Computed values

When a surface O atom (bonded to 3 Hf, and to Zr of the adsorbate; 1.4 Å below the adsorbate-free surface's top heavy atom) beside the adsorbed product of the step O-H* + Zr(NMe2)4 → O-Zr(NMe2)3* + HNMe2 on hydroxylated (-111) facet of m-HfO$_{2}$ bearing 2.3 terminal and 2.3 bridging OH groups plus 2.3 adsorbed H$_{2}$O per nm² (surface coverage 0.76 nm⁻²) is calculated with r²SCAN on r²SCAN+rVV10 geometries (remark: the product may have lower forms), the net Bader charge of the oxygen atom in the ground state is -1.37 e and the Bader charge of O with the core hole (hole charge included) is -0.83 e.